Computed values

Formula & Symmetry & Case & Method & Remark & Result \\
\hline
LaIrGa$_3$ & Fmm2, no. 42 & - & OFR2 & - & DOS within ~0.4 eV of E$_F$ 0.548 states/eV per atom \\
Sc2ZnAl3 & P63/mmc & - & LDA & - & DOS within ~0.4 eV of E$_F$ 0.694 states/eV per atom \\
Hf$_2$NbIn & Cmmm, no. 65 & - & vdW-DF-C09 & - & DOS within ~0.4 eV of E$_F$ 0.997 states/eV per atom \\
Nb$_5$TiCN$_5$ & P3m1, no. 156 & - & r²SCAN & - & DOS within ~0.4 eV of E$_F$ 0.410 states/eV per atom \\
Nb$_2$Ni & I4/mcm, no. 140 & - & PBEsol & - & DOS within ~0.4 eV of E$_F$ 1.057 states/eV per atom; Voigt–Reuss–Hill shear modulus 65.41 GPa; aggregate Young's modulus Y (VRH) 177.6 GPa; C$_{11}$ 297.4 GPa; C$_{12}$ 180.9 GPa; C$_{13}$ 145.9 GPa \\
orthorhombic SrCuO$_2$ & - & - & BEEF-vdW & - & DOS within ~0.4 eV of E$_F$ 0.633 states/eV per atom; spin polarization near the Fermi level -19.00 %; max. atomic spin moment m$_s$ 0.372 Bohr magnetons \\
Pb$_8$Si$_7$C & R3m, no. 160 & constrained to the Sn$_8$Si$_7$C lattice & optB88-vdW & - & DOS within ~0.4 eV of E$_F$ 0.175 states/eV per atom \\
CaPd2GeAs & Fmm2 & - & r²SCAN & - & DOS within ~0.4 eV of E$_F$ 0.440 states/eV per atom; maximum phonon frequency at Γ (simulation cell) 233.2 1/cm \\
Au$_2$SbSe & Cm, no. 8 & - & HSE06 & - & DOS within ~0.4 eV of E$_F$ 0.323 states/eV per atom \\
In$_4$P$_3$N & P$\bar{4}$3m, no. 215 & - & LDA & - & DOS within ~0.4 eV of E$_F$ 0.143 states/eV per atom \\
ScRh$_2$Si$_2$ & Fmmm, no. 69 & - & PBEsol & - & DOS within ~0.4 eV of E$_F$ 0.426 states/eV per atom \\
V$_{10}$CrMo & C2/m, no. 12 & - & HSE06 & doubtful: it relaxed to a cell whose proportions differ from the given one's by over 8% & DOS within ~0.4 eV of E$_F$ 0.829 states/eV per atom \\
YZr$_4$O$_9$ & P1, no. 1 & pressure: 2.5 GPa & r²SCAN & - & DOS within ~0.4 eV of E$_F$ 0.290 states/eV per atom \\
Zr$_2$Sb & P4/nmm, no. 129 & - & TM & - & DOS within ~0.4 eV of E$_F$ 0.681 states/eV per atom \\
Sn$_5$GeSi$_3$C & Cm, no. 8 & - & r²SCAN & - & DOS within ~0.4 eV of E$_F$ 0.065 states/eV per atom; maximum phonon frequency at Γ (simulation cell) 547.4 1/cm; enthalpy of mixing ΔH$_{mix}$ from the Imm2 end members Sn$_5$GeSi$_4$ and Sn$_5$GeC$_4$ 51.09 meV/atom \\
Ti$_2$ZnN & C2/m, no. 12 & - & AM05 & - & DOS within ~0.4 eV of E$_F$ 0.594 states/eV per atom \\